Formula & Space group & Case & Theory & E_vac − E_CBM [eV] \\
\hline
CaHgO2 & P6_3/mmc, No. 194 & (11-20) facet, 5.3 Å film & DFT-PBEsol & 2.4 \\
SSe2Te2Zn5 & Cm, No. 8 & (0 1 0) facet, 6.1 Å film & DFT-HSE06 & 3.3 \\
1T-hafnium disulphide & - & 2D sheet, 1 layer & r2SCAN+D3(BJ) & 5.0 \\
palladium(II) selenide (PdSe) & P4_2/mmc, No. 131 & (1 0 1) facet, 9.5 Å film & DFT-r2SCAN & 5.3 \\
CdHg2STe2 & Imm2, No. 44 & (1 0 0) facet, 11.2 Å film & DFT (LDA) & 4.9 \\
KNaO2Tl2 & Cm, No. 8 & (0 1 0) facet, 3.5 Å film & DFT-r2SCAN & 1.3 \\
CdMg2S5Zn2 & I-4m2, No. 119 & (1 0 0) facet, 3.9 Å film & AM05 & 2.9 \\
O5S2Sm2Ti2 & I4/mmm, No. 139 & (1 0 1) facet, 3.7 Å film & DFT-r2SCAN & 5.2 \\